SCAN predicts that Ba₂HfFeO₆ (Fm-3m) has a formation energy from the elements of -3.0 eV/atom.